DFT results

DFT-LDA predicts that Ir4Au5Ni [P4/mmm] has a density of states N(E) averaged over approximately E$_{F}$ ± 0.2 eV of 1.553 states/eV per atom, a DOS spin polarization near E$_{F}$ of -9.88 % and a largest on-site spin moment of 0.375 Bohr magnetons.
GGA-PBEsol gives Cu2 O2 Sr1 [I4$_{1}$/amd] (+1% biaxial strain in the (110) plane) an average volume per atom of 14.3 Å3/atom.
MACE-MPA-0 (machine-learned potential) gives Ge1 S1 Sb1 [C2/m] (remark: doubtful: it includes the strain energy of another functional's geometry) a heat of formation of -0.10 eV per atom.
GGA-PBEsol gives Au1 Mg1 Sb1 [F-43m] (+1% biaxial strain in the (001) plane) a density of states N(E) averaged over approximately E$_{F}$ ± 0.2 eV of 0.183 states/eV per atom, a Fermi velocity averaged over the Fermi surface of 7.014 10⁵ m/s, a ΔE vs. the undeformed cell of 1.184 meV per atom and an average in-plane stress (σ$_{xx}$ + σ$_{yy}$)/2 (tensile > 0) of 0.808 GPa.
GGA-PBEsol predicts that ordered Cs$_{0.5}$Rb$_{0.5}$LaO$_{2}$ [P-6m2] (-2% uniaxial strain along [1-100]) has an absorption edge at α = 10 μm⁻¹ of 4.163 eV, a reflectance at 589 nm of 13.29 %, an index of refraction at 589 nm of 2.147, an extinction coefficient κ (λ = 589 nm) of 0.000, an index of refraction at 193 nm of 2.163 and an extinction coefficient κ (λ = 193 nm) of 1.060.
r²SCAN gives Fe1 Ga1 Mn1 W1 [P-42m] a calculated density of 12.15 g/cm^3, a mean NN distance of 2.508 angstrom, an a of 5.871 angstrom and a c of 5.778 angstrom.
MACE-MPA-0 (machine-learned potential) predicts that Al2 Co1 Cu1 Mo2 Pt2 [P-4m2] (remark: without LO-TO splitting) has an ω$_{max}$(Γ) of 330 cm⁻¹.
HSE predicts that ordered AlP$_{0.2}$As$_{0.8}$ [R-3m] (+1.2% uniaxial strain along [0001]) has a density of states N(E) averaged over approximately E$_{F}$ ± 0.2 eV of 0.267 states/eV per atom.
HSEsol predicts that xenon [P6$_{3}$/mmc] (at 4.5 GPa) has a calculated E$_{g}$^dir of 7.489 eV and a direction-averaged hole mass m$_{h}$ (harmonic mean) of 0.855 m₀. In experiments on Xe (solid, Fm-3m) at ambient pressure, the band gap is 9.3 eV (55 K).
r²SCAN+D3(BJ) predicts that S2 Se2 Te2 Zr3 [P3m1] (P3m1 order with 17% unlike pairs) has a heat of formation of -1.49 eV per atom.
r²SCAN gives C4 Cr1 Hf1 Zr2 [P1] (Cm order) an average volume per atom of 12.0 Å3/atom.
PET-MAD-S 1.6 (machine-learned potential) gives Li2 Mg1 S4 Si1 [P1] an average volume per atom of 20.9 Å3/atom.
r²SCAN gives rock-salt TaC [Fm-3m] a K$_{0}$ of 340 GPa. As measured, it has a bulk modulus of 283 GPa (rock salt, single crystal, from measured single-crystal elastic constants).
DFT-LDA gives ScHSSe [Cmc21] (+3% biaxial strain in the (010) plane) (remark: doubtful) a direction-averaged hole mass m$_{h}$ (harmonic mean) of 0.648 m₀.
HSE06+D3(BJ) gives C$_{8}$H$_{24}$Cl$_{2}$CuN$_{4}$O$_{8}$ [P-1] (remark: doubtful: the cells may be in different spin or electronic states, so their differences needn't come from the stated change) a calculated E$_{gap}$ of 3.63 eV.
GLLB-SC gives β-CuCNS [R3m] (remark: doubtful) an effective mass of electrons of 0.53 m₀.